DD-r2SCANH with spin-orbit coupling predicts that tetragonal MgZnS2 (space group I-42d, No. 122) has a minimum direct energy gap less the fundamental gap with the dielectric-dependent hybrid DD-r²SCANH of 0.00 eV.

DD-r2SCANH predicts that tetragonal NaS2 (space group I-42d, No. 122) has a minimum direct energy gap less the fundamental gap with the dielectric-dependent hybrid DD-r²SCANH of 0.10 eV.

DD-r2SCANH with spin-orbit coupling predicts that monoclinic MgHgAuAlO4 (space group P2/m, No. 10) has a minimum direct energy gap less the fundamental gap with the dielectric-dependent hybrid DD-r²SCANH of 0.19 eV.

DD-r2SCANH gives orthorhombic Be2B2O5 (space group Cmc21, No. 36) a minimum direct energy gap less the fundamental gap with the dielectric-dependent hybrid DD-r²SCANH of 0.21 eV.